First-principles data

Task: estimate the HSEsol result for AlIn5Ga6O18 [P1].
Answer: median optical transition energy E_med 10.75 eV

Task: estimate the r2SCAN+SOC result for a (110)-oriented surface of LaSc2In3 [P4/mmm] (slab thickness = 10.2 Å).
Answer: density of states N(E) averaged over approximately EF ± 0.2 eV 0.717 states/eV per atom